Calculated properties

LDA gives a neutral Cr vacancy in NaCaCrH6 in F-43m (36-atom cell) a total spin magnetic moment of the cell of 8 μB and a largest atomic spin magnetic moment of 2.522 μB. TM gives the (010) face of orthorhombic MgNiSi in Pnma (film 9.9 angstroms in thickness) (remark: doubtful: it includes the strain energy of another functional's geometry) a surface energy per unit area of 1.8 J/m2.